beryllium-doped AlP containing 47 mol% InP, with a dopant concentration of 10^16.6 cm⁻³, after growth in 10^−1 bar of hydrogen at 720 °C and anion share 0.4 followed by annealing at 550 °C; VASP (PBEsol with hybrid band edges) (remark: in holes, at the solubility limit); log10 of the doping limit in cm⁻³ 17.03
(Ta, O) co-doped MoSe2–40% MoS2 (10^20.7 cm⁻³ Ta, 10^16.3 cm⁻³ O) annealed at 675 °C after growth at 1100 °C in 10^−4 bar of hydrogen at anion share 0.3; our DFT code (r2SCAN) (remark: hydrogen from H2 or its compound with the anion, whichever gives it the lower chemical potential; in holes, at the solubility limit); log10 of the doping limit in cm⁻³ 20.95
10^19 cm⁻³ Na-doped SnSe from growth at 500 °C and anion share 1; VASP (PBEsol with hybrid band edges) (remark: in holes, at the solubility limit); log10 of the doping limit in cm⁻³ 20.05
GaAs with 42% GaP, doped with 10^19.3 cm⁻³ Zn, grown at 1000 °C with anion share 0.6 and 10^−1 bar of hydrogen, annealed at 475 °C; HSE (33% exact exchange) defect energies in mass action (remark: in holes, at the solubility limit); log10 of the doping limit in cm⁻³ 19.80
magnesium-doped CuAlO2 containing 50 mol% CuGaO2, with a dopant concentration of 10^20.14 cm⁻³, after growth in 10^−2 bar of hydrogen at 900 °C, copper share 1 and anion share 0.5 followed by annealing at 600 °C; our DFT code (r2SCAN) (remark: hydrogen from H2 or its compound with the anion, whichever gives it the lower chemical potential; in holes, at the solubility limit); log10 of the doping limit in cm⁻³ 20.99
sample of GaAs grown at 600 °C (anion share 0.5) with 10^15.5 Be and 10^18.2 N dopant atoms per cubic centimeter; our DFT code (r2SCAN) (remark: in holes, at the solubility limit); log10 of the doping limit in cm⁻³ 12.18
WSe2 doped to 10^17.1 cm⁻³ with arsenic, grown at 1100 °C in 10^−3.5 bar of hydrogen with the anion chemical potential a fraction 0.15 of the way from the anion-poor to the anion-rich limit, and subsequently annealed at 425 °C; VASP (PBEsol with hybrid band edges) (remark: in holes, at the solubility limit); log10 of the doping limit in cm⁻³ 18.67
10^16.72 cm⁻³ Zn-doped GaAs from growth at 850 °C and anion share 0.48; VASP (PBEsol with hybrid band edges) (remark: in holes, at the solubility limit); log10 of the doping limit in cm⁻³ 19.93
zinc-doped GaSb containing 14 mol% AlSb, with a dopant concentration of 10^19.3 cm⁻³, after growth in 10^−1 bar of hydrogen at 700 °C and anion share 0.9 followed by annealing at 400 °C; VASP (PBEsol) (remark: in holes, at the solubility limit); log10 of the doping limit in cm⁻³ 20.77
BP doped to 10^19.6 cm⁻³ with silicon, grown at 1100 °C in 10^−1 bar of hydrogen with the anion chemical potential a fraction 0 of the way from the anion-poor to the anion-rich limit, and subsequently annealed at 700 °C; our DFT code (r2SCAN) (remark: in holes, at the solubility limit); log10 of the doping limit in cm⁻³ 19.48
as-grown Ge:Ga (Ga concentration 10^20.63 cm⁻³, growth at 700 °C); HSE (25% exact exchange in Si, 33% in Ge) defect energies in mass action (remark: in holes, at the solubility limit); log10 of the doping limit in cm⁻³ 20.56
SnO doped to 10^20.1 cm⁻³ with potassium, grown at 400 °C in 10^−2.5 bar of hydrogen with the anion chemical potential a fraction 1 of the way from the anion-poor to the anion-rich limit, and subsequently annealed at 275 °C; VASP (PBEsol with hybrid band edges) (remark: hydrogen from H2 or its compound with the anion, whichever gives it the lower chemical potential; in holes, at the solubility limit); log10 of the doping limit in cm⁻³ 17.16
10^17.65 cm⁻³ Li-doped ZnTe from growth at 680 °C and anion share 1; VASP (PBEsol) (remark: in holes, at the solubility limit); log10 of the doping limit in cm⁻³ 20.14
4H polytype of SiC containing 10^17.75 Al dopant atoms/cm³ after growth at 1550 °C in a 10^−1 bar hydrogen ambient with anion share 1; VASP (PBEsol with hybrid band edges) (remark: hydrogen from H2 or its compound with the anion, whichever gives it the lower chemical potential; in holes, at the solubility limit); log10 of the doping limit in cm⁻³ 16.92
MgTe–CdTe alloy (25% CdTe) with Cu and In doping concentrations of 10^17.5 and 10^16.3 cm⁻³, respectively, grown at 900 °C with anion share 0.8; VASP (PBEsol) (remark: in holes, at the solubility limit); log10 of the doping limit in cm⁻³ 16.48
Ga-doped GeSi (37% Si, [Ga] = 10^19.95 cm⁻³) grown at 800 °C; HSE (25% exact exchange in Si, 33% in Ge) defect energies in mass action (remark: in holes, at the solubility limit); log10 of the doping limit in cm⁻³ 20.31